Simulation summary

bare GaN(10-10), reaction TiCl4 → TiCl3* + Cl* (dissociative adsorption), 0.99 nm² cell by HSE06-D3(BJ)//r2SCAN+rVV10 (remark: r2SCAN+rVV10 missed its lab check on barriers; a higher saddle may lie on the way; other bonds change too; the saddle covers only a later part of the step) → activation barrier (from the start of the path) 0.05 eV, transition-state energy (relative to the separated reactants) -3.53 eV
Hf–O bond cleavage by F⁻ in the hafnium silicate cluster model HfF3-OSi(OH)3 in aqueous solution, 3 further explicit waters, etchant at 1 mol/L, a path on which the metal first binds the new group by ωB97M-V/SMD//B3LYP-D4 (remark: this method missed its lab check; the change with temperature is unreliable; the metal has fewer neighbors than in many solids, so may react far more easily than its film; the metal may hold too few waters; ωB97M-V's barriers on metals are below measured ones; forms with a further bridge, which can be much lower, were left out) → Gibbs energy barrier at 80 °C (largest rise from the reactants or any minimum reached first) 53.0 kJ/mol, log10 of the Eyring rate per bond in s⁻¹ (80 °C, 1 mol/L of etchant) 5.0
Si(001)/SiO2 interface, Si dangling bond (backed by three Si, a centre of the Pb family) near the interface, 0.9 Å into the Si from interface 1, total charge 0, reaction: Si• + H2 → Si-H + H by RPBE (remark: one path at one site in one model; the released atom ends up bonded, not free; the products have a lower arrangement; the same calculation in HSE06 missed its lab check) → energy of the final state relative to the neutral dangling bond alone and H2 in the gas 0.65 eV
tungsten mononitride (WN) (space group Pm-3m, no. 221), Cl trapped at a vacancy of N, Cl next to 4 W and 8 N, including the vacancy's formation, Cl taken from HCl with release of H2, removed N referred to the pure element by r²SCAN (remark: not checked against measurements) → solution energy (without zero-point energy) 3.93 eV, solution energy (with zero-point energy) 3.95 eV
amorphous Ga-Zn oxide (Ga:Zn = 1:5), O atom (bonded to 1 Ga and 2 Zn; to 1 Ga and 3 Zn without the defect; 2.82 Å from the defect) at an O vacancy holding two H (charge 0; as two H on metals; the missing O was bonded to 1 Ga and 3 Zn; nearest metals Ga at 1.8 Å, Zn at 2.0 Å, Zn at 2.7 Å, Zn at 2.8 Å and Zn at 3.1 Å) by HSE06 on r2SCAN geometries (remark: such values missed their lab check; a learned potential made the glass) → quadrupole coupling C_Q of ¹⁷O 2.29 MHz
SiH2(SiH2)4 + OH⁻ reaction in water (Si-Si cleavage at SiH2-SiH2, ring cluster model of a-Si), 3 further explicit waters, etchant at 1 mol/L, associative path by ωB97M-V/SMD//B3LYP-D4 (remark: this method missed its lab check) → Gibbs energy of the reactant complex relative to the separated reactants (25 °C) 29.4 kJ/mol, Gibbs energy of the first transition state relative to the separated reactants (Si-O forms, 25 °C) 42.8 kJ/mol, Gibbs energy of the first intermediate relative to the separated reactants (adduct, 25 °C) 24.8 kJ/mol, Gibbs energy of the second transition state relative to the separated reactants (Si-Si breaks, 25 °C) 53.2 kJ/mol, Gibbs energy of the second intermediate relative to the separated reactants (with the bond broken and a new group on the center, 25 °C) 10.4 kJ/mol, Gibbs energy of the third transition state relative to the separated reactants (H transfer, 25 °C) 23.6 kJ/mol
Al substituting for Cu at the coincidence interface of Al-terminated θ-CuAl2(001) with Ta-terminated WC-type TaN(0001), one antisite atom per 1.08 nm², matched at 3:15 surface cells, rotated by 15°, TaN strained by 0.1% and -3.7% by r²SCAN (remark: this method missed its lab check; an idealized interface, with no sites tried inside the TaN; the fracture surfaces are metastable; may depend strongly on the coverage; the host has moments that may be an artifact; the conductor would break within itself first) → Rice-Wang change in the work of separation per antisite atom (negative if embrittling) (antisite atom on the CuAl2 fracture surface) -0.56 eV, change in the work of separation per area (antisite atom on the CuAl2 fracture surface) -0.08 J/m²
HfZrO4 (space group Pc), Al on Hf's site next to Ti on Hf's site, polar orthorhombic phase, Hf and Zr in alternate (001) planes, charge -2, spin 1/2, about C1 symmetry, nucleus: Ti with 6 O at 1.98 to 2.19 Å, part of the defect and with the most spin by r2SCAN on HSE06 geometries (remark: not checked against measurements) → quadrupole coupling eQVzz/h of ⁴⁷Ti 38.9 MHz
cyclo[C(CHCH)CHCHCHCH] on NiSi(010) with mixed Ni–Si termination (cell axes ordered b < a < c) by rev-vdW-DF2 → net Bader charge on the adsorbate -2.47 e, work function change on adsorption (one adsorbate per 1.16 nm²) -0.77 eV, highest harmonic wavenumber of the adsorbate 3073 cm-1
Ga2O3 (bulk) (space group C2/m), etch reaction 1/2 Ga2O3(s) + 3 HCl(g) + 2 PEt3(g) → GaCl3(PEt3)2(g) + 1.5 H2O(g) by RPBE//r2SCAN+rVV10 (remark: only r2SCAN+rVV10 has a lab check's verdict) → overall reaction energy per atom removed -2.08 eV
reduced-density amorphous InGaZnO4 (ρ = 4.75 g cm⁻³), In atom (neighbours O at 2.14, 2.14, 2.17, 2.22, 2.24 and 2.32 Å; nearest metal Zn at 3.09 Å; 4.32 Å from the defect) at an O vacancy holding one H (charge 0; as H on metal; the missing O was bonded to 3 In; nearest metals In at 2.3 Å, In at 2.3 Å, In at 3.0 Å, Zn at 3.2 Å and Ga at 3.2 Å) by LAK on r2SCAN geometries (remark: not checked against measurements; a learned potential made the glass; the isotropic part lacks core polarization; this form is never the stable one in HSE06) → isotropic ¹¹⁵In hyperfine coupling 35.1 MHz, principal ¹¹⁵In hyperfine value (smallest in size) 34.0 MHz, principal ¹¹⁵In hyperfine value (middle in size) 34.6 MHz, principal ¹¹⁵In hyperfine value (largest in size) 36.7 MHz
gas-phase oxidative addition MoHCp(CO)2 + CH3CH2I → MoH(C2H5)CpI(CO)2 by r2SCAN-D4//ωB97X-D3(BJ) (remark: the same calculation in ωB97M-V missed its lab check on activation energies; backside and radical paths weren't searched) → activation enthalpy at 298 K (from separated reactants, singlet path) 6.1 kJ/mol
Pt(111)-(2×2)-O (θ = 1/4, fcc sites), surface Pt atom (bonded to 9 Pt, and to Ru of the adsorbate; 1.2 Å below the adsorbate-free surface's top heavy atom; one of 2 alike) beside the adsorbed product of the step RuCp2 → Ru(C5H5)* + C5H5*, coverage 0.94 per nm² by PBEsol ΔSCF on r2SCAN+rVV10 geometries (remark: its lab check passed, but had no case like this; the program warned about the relaxation's electronic state; the product may have lower forms) → core-level Pt 4f7/2 binding energy (from the Fermi level, calibrated to one measured line) 70.90 eV, core-level Pt 4f7/2 binding-energy shift (relative to the substrate's own line) -0.16 eV
Si3H8 adsorbed on Si-terminated NiSi2(111) precovered with 8.7 Cl per nm², 1.15 nm² cell by RPBE//rev-vdW-DF2 (remark: the same calculation in rev-vdW-DF2 missed its lab check on clean surfaces; the surface itself rearranges) → adsorption energy (negative if bound) 0.22 eV, change in adsorption energy from the clean surface (positive if weaker) -0.08 eV
hydroxylated C-type (bixbyite) In2O3(111) with 3.4 bridging OH per square nanometre, etch step *In + *OH + HF(g) + HF(g) → *In-F + HF(g) + H2O(g) (HF turning OH into H2O, with a second HF as the proton's relay), 1.78 nm² cell by RPBE//r2SCAN+rVV10 (remark: not checked against measurements) → co-adsorption energy of both molecules before reaction (negative if bound) -0.62 eV, reaction energy (from the separated reactants to the separated products) -0.48 eV, reaction energy (from the separated reactants to the adsorbed products, before desorption) -1.27 eV
gaseous PGMEA, name: 1-methoxy-2-propyl acetate by CCSD(T)//ωB97X-D3(BJ) (remark: not checked against measurements; the ion is at best metastable) → adiabatic electron affinity (the anion is in loosely held pieces) -0.17 eV, anion vertical detachment energy (the anion is in loosely held pieces) 4.15 eV
amorphous In-Ga-O with In:Ga = 1:5, O atom (bonded to 3 Ga; 2.92 Å from the defect) at an O vacancy (charge 0; the missing O was bonded to 1 In and 2 Ga; nearest metals Ga at 1.6 Å, Ga at 2.1 Å, In at 2.2 Å, Ga at 3.0 Å and Ga at 3.3 Å) by LAK on r2SCAN geometries (remark: such values missed their lab check; a learned potential made the glass) → quadrupole coupling C_Q of ¹⁷O 4.50 MHz
Ga-site-doped GaN (P63mc, [Hf]/([Hf]+[Ga]) = 6.25%, N_Hf = 2.7×10²¹ cm⁻³), periodic array of neutral dopants, at the undoped r2SCAN lattice, no spin-orbit coupling by LAK on r2SCAN geometries (remark: not checked against measurements) → Fermi level above the conduction band edge (undoped host with as many electrons in jellium) 1.865 eV
reaction of H2O with Si(OH)3(SiF3) in water to give SiH(OH)3 and SiF3(OH), undissociated molecules at 1 mol/L in pure water, no explicit solvent by r2SCAN-D4/SMD//B3LYP-D4 (remark: checked against only a few measurements) → Gibbs energy of reaction at 25 °C -131.9 kJ/mol
MoN (space group Pnma), interstitial Zn by RPBE on r2SCAN geometries (remark: not checked against measurements; the perfect host can distort, which makes this less sure) → solution energy (against bulk Zn) 7.04 eV
Ag substituting for one Si atom at a depth of 5.4 Å in Sc-terminated ScSi(010), axes c < a < b by rev-vdW-DF2 → height of Ag above the clean surface's top atoms -5.31 Å, displacement of Ag from the lattice site 0.07 Å, distance from Ag to the nearest Si 2.51 Å, distance from Ag to the nearest Sc 2.78 Å, Bader charge of Ag -1.43 e, largest displacement of a host atom 0.10 Å
aqueous conversion of [CeF4(OH)(H2O)2]⁻ (pentagonal bipyramidal, singlet) to [CeF4(OH)(H2O)2]⁻ (capped trigonal prismatic, singlet) by ωB97M-V/SMD//B3LYP-D4 with 12 explicit outer waters and a learned potential's vibrations (remark: not checked against measurements; unsure by about 10 kJ/mol) → standard Gibbs energy change at 25 °C 12.0 kJ/mol
dissociation of SiBr4* into SiBr3* and Br* on the Si-terminated Mo3Si(110) surface precovered with 11.8 Si atoms/nm², 1.35 nm² cell by harmonic transition-state theory on RPBE//rev-vdW-DF2 (remark: the surface itself rearranges; the saddle is mainly another motion than the bond's breaking) → log10 of the backward rate constant in s⁻¹ (300 °C, per site at unit coverages) -0.2
electron-impact appearance of O⁺ from gaseous WOCl4(thf), with neutral WCl4(thf) and 2 e⁻ as co-products, thf: tetrahydrofuran by B2GP-PLYP-D3(BJ)//ωB97X-D3(BJ) (remark: not checked against measurements) → thermochemical threshold energy at 0 K 19.92 eV
interstitial H near the interface of Al2O3 on cation-terminated In0.5Ga0.5As(001), 5.1 Å into the amorphous Al2O3 from interface 1, the upper cation-terminated (001) face of In0.5Ga0.5As against Al2O3, bonded to 1 O at charge +1, bonded to 2 Al at charge -1, Fermi level at the VBM of In0.5Ga0.5As, against H2 molecules by HSE (remark: one site in one model; not checked against measurements) → formation energy (charge -1) 2.61 eV
third intermediate in the aqueous cleavage of the Ti-O bond of Ti(OH)F2-OTi(OH)3 (a cluster model of TiO2) by H2O2 (keeping its O-O bond), 3 further explicit waters, etchant at 1 mol/L, a path on which the metal first binds the new group; at this point: with the bond whole and a new group other than water on the metal by ωB97M-V/SMD//B3LYP-D4 → Ti-O Wiberg bond order (bond to the leaving group) 0.68, intrinsic atomic orbital charge on the central Ti 1.54 e, intrinsic atomic orbital charge on the leaving O -0.70 e
zinc-blende-type AlN alloyed with Be and Ge at cation fractions of 16.7% and 16.7%, respectively, stress-free, one quasi-random Al32Be8Ge8N48 cell by DFT-LDA (remark: not checked against measurements) → lattice constant a 4.290 Å
GaP (F-43m) with Ge on 1.56% of the P sites (3.9×10²⁰ cm⁻³), periodic array of neutral dopants, at the undoped r2SCAN lattice, no spin-orbit coupling by TASK on r2SCAN geometries (remark: not checked against measurements) → Fermi level below the valence band edge (undoped host with as many holes in jellium) 0.145 eV
gaseous HfCl2(NEt2), name: dichloro(diethylamido)hafnium by G0W0@ωB97X-D3(BJ)//ωB97X-D3(BJ) (remark: not checked against measurements) → binding energy of occupied level 7 (counted from the highest, with levels of like energy grouped) 12.5 eV, binding energy of occupied level 8 (counted from the highest, with levels of like energy grouped) 12.7 eV, binding energy of occupied level 9 (counted from the highest, with levels of like energy grouped) 13.1 eV, binding energy of occupied level 10 (counted from the highest, with levels of like energy grouped) 13.1 eV, binding energy of occupied level 11 (counted from the highest, with levels of like energy grouped) 13.6 eV, binding energy of occupied level 12 (counted from the highest, with levels of like energy grouped) 14.0 eV
Co/Si-terminated CoSi(100) slab with Zr substituted for one of its top-layer Si atoms by RPBE on rescaled rev-vdW-DF2 geometries (remark: the same calculation in rev-vdW-DF2 missed its lab check on pure metals; the clean slab may be magnetic) → substitution energy (Zr taken from solid Zr, Si returned to solid Si) 0.08 eV
bilayer heterojunction with a SnS2 top layer and a polar CuBiP2S6 bottom layer, √3×√3 on 1×1 cells, rotated by 30°, the polar layer strained to fit, the polar layer's dipole away from SnS2, which lies on its side without the Cu by r2SCAN+rVV10 (remark: not checked against measurements) → valence band maximum relative to the vacuum above (at 0.47 of the way from Γ to M in the supercell's folded zone) -6.438 eV, share of the valence band maximum on layer 1 from the bottom 98 %, share of the valence band maximum on layer 2 from the bottom 2 %, conduction band minimum relative to the vacuum above (at M in the supercell's folded zone) -5.157 eV, share of the conduction band minimum on layer 1 from the bottom 3 %, share of the conduction band minimum on layer 2 from the bottom 97 %
the gas-phase protolysis HfI4 + CH3CH2OH → Hf(CH3CH2O)I3 + HI by transition-state theory with Eckart tunneling on ωB97M-V//ωB97X-D3(BJ) (remark: this method missed its lab check on rates) → log10 of the rate constant in cm³ molecule⁻¹ s⁻¹ (100 °C, high-pressure limit) -13.8, log10 of the rate constant in cm³ molecule⁻¹ s⁻¹ (200 °C, high-pressure limit) -13.9, log10 of the rate constant in cm³ molecule⁻¹ s⁻¹ (300 °C, high-pressure limit) -13.9, log10 of the rate constant in cm³ molecule⁻¹ s⁻¹ (400 °C, high-pressure limit) -13.9